## amorphous InGaZnO<sub>4</sub> cooled from the melt at 3 K/ps, Zn atom (neighbours O at 1.90, 1.92, 1.95 and 2.12 Å; nearest metal Zn at 2.82 Å; 2.53 Å from the defect) at interstitial H (charge +1; as a hydroxyl; nearest metals Zn at 2.4 Å, Zn at 2.5 Å, In at 2.6 Å, Ga at 2.9 Å and In at 3.0 Å)
LAK on r2SCAN geometries results
remark: such values missed their lab check; a learned potential made the glass; includes a lasting rearrangement of the glass
⁶⁷Zn NQCC (C_Q): 26.7 MHz
EFG tensor asymmetry: 0.48